{"compound": "tetragonal neodymium orthovanadate", "experimental value": "optical gap 3.72 eV (zircon, single crystal, 298 K, UV-vis absorption)", "method": "HSE06", "remark": "4f levels left out", "calculated band gap [eV]": 4.52}
{"compound": "Fe2Al4O9", "space_group": "P-3c1", "method": "r²SCAN", "net magnetic moment [μB/atom]": 0.00}